DFT results

Calculations on Tl₃AlF₆ in R-3, rhombohedral with DFT-r2SCAN yield a formation enthalpy of -2.7 eV/atom.